Compound & Case & Functional & Remark & Molecular adsorption energy (negative if bound) [eV] \\
\hline
amorphous SiO2 with 4.1 OH per 100 Å² of surface & octylphosphonic acid adsorbed, 2.90 nm² periodic slab model & optB88-vdW//r2SCAN+rVV10 & not checked against measurements; one patch of a glass that a learned potential made; the slab has a lower form & -2.03 \\